Computed values

At the r2SCAN+rVV10 level, CaY₅Te₆ (#12) shows a maximum ρλ over the transport axes of 24.5 ×10⁻¹⁶ Ω m².
At the r2SCAN+U level, CoRh₂IrO₈ (#10) shows a n(O 2p) per atom summed over filled states of 4.8 and an O 2p-band center vs. E_F (occupied states) of -4.64 eV.
According to DFT (r2SCAN), Sr2Au5Sn3 (Ibam) has an average Bader charge of Sr of 1.47 e, an average Bader charge of Au of -0.83 e and an average Bader charge of Sn of 0.40 e.
At the r2SCAN with spin–orbit coupling level, K₃(S₂O₇)(HSO₄) (#14) shows a r2SCAN+SOC band gap of 6.14 eV.